Simulation summary

Compound; System; Method; Remark; Average H binding energy per atom relative to gas-phase ½ H2, negative when exothermic [eV]
a layer of atomic H on the Pt(111) surface; 10.6 H atoms/nm²; rev-vdW-DF2; this method missed its lab check on pure metals; -0.43